First-principles data

Task: estimate the r2SCAN meta-GGA result for an O atom (bonded to 3 Ga; 3.27 Å from the defect) at an O vacancy holding two H (charge +2; as one H on metal and a hydroxyl; the missing O was bonded to 3 Ga; nearest metals Ga at 1.6 Å, Ga at 2.0 Å, Ga at 2.3 Å, Zn at 3.1 Å and Ga at 3.2 Å) in a-GaZnO (Ga:Zn = 2:1) (remark: not checked against measurements; a learned potential made the glass; without the cell's charged background, about 0.2 eV higher per unit of positive charge; with the core hole its sign may differ).
Answer: O 1s XPS binding energy shift (initial-state approximation) referenced to the mean of all O sites in the defect-free film 0.73 eV and initial-state O 1s core-level shift (CLS) from the same atom's binding energy in the pristine structure 0.15 eV

Task: estimate the r2SCAN meta-GGA result for an O atom (bonded to 2 In, 1 Ga and 1 Zn; 3.39 Å from the defect) at an O vacancy holding one H (charge -1; as H on metal; the missing O was bonded to 1 In, 1 Ga and 1 Zn; nearest metals Zn at 1.6 Å, Ga at 2.1 Å, In at 2.7 Å, In at 3.6 Å and In at 3.7 Å) in amorphous InGaZnO4 of low density (5.24 g/cm³) (remark: not checked against measurements; a learned potential made the glass; metals trap two of the electrons, and in HSE06 such forms are almost never as stable as charge +1; includes a lasting rearrangement of the glass; without the cell's charged background, about 0.2 eV higher per unit of positive charge; with the core hole its sign may differ).
Answer: O 1s XPS binding energy shift (initial-state approximation) referenced to the mean of all O sites in the defect-free film 0.68 eV and initial-state O 1s core-level shift (CLS) from the same atom's binding energy in the pristine structure 0.33 eV